First-principles data

Pd5Au4 (space group C2/m) | r2SCAN meta-GGA | volume per atom 16 Å3/atom
Ni3B2 (space group Imma) | r2SCAN meta-GGA | volume per atom 9 Å3/atom